InAl2Sb3 (space group Imm2, No. 44), applied [010]–[100] shear of +0.75% by LDA → energy relative to the unstrained cell 0.105 meV/atom, shear stress 0.150 GPa
WO3 (space group P-421m, No. 113), -2.4% strain applied along the [001] axis by LAK (remark: doubtful: the cell's symmetry or starting geometry may have kept it from a lower structure) → mean electron effective mass 0.47 electron masses [experiment: unstrained WO3 (P21/c): electron mass = 0.9 m_e (298 K, approximate value)]